r²SCAN run on Tc2 Y1 (P6_3/mmc) finished: formation energy = -0.17 eV per atom
r²SCAN run on La1 Mg3 Y1 (Imma) finished: formation energy = -0.07 eV per atom